DFT results

When the recoil ejection of F from the surface of initially clean W(110) with 14.2 F atoms added per nm² (PKA: outermost F with 2 F–W bonds to the surface, direction: outward normal, cell: 0.85 nm², temperature: 0 K) is calculated with r²SCAN, the mean length of its F-W bonds to the surface (before the kick) is 2.09 Å, the Bader charge of the kicked F (before the kick) is -0.63 e and the mean Bader charge of the W bonded to it (before the kick) is 0.63 e.